First-principles data

Task: estimate the r²SCAN result for K3Pt2O4 (Cmcm) (remark: the magnetic order is undecided).
Answer: maximum atomic magnetic moment μ$_{max}$ 0.24 μB, μ$_{0M}$ 0.07 T and ferromagnetic stabilization energy relative to the lowest competing magnetic order 0.0 meV per magnetic atom

Q: What does r²SCAN+rVV10 give for K$_{2}$SbAs$_{3}$Te$_{2}$ (P-1)?
A: The average volume per atom is 32.8 Å^3/atom.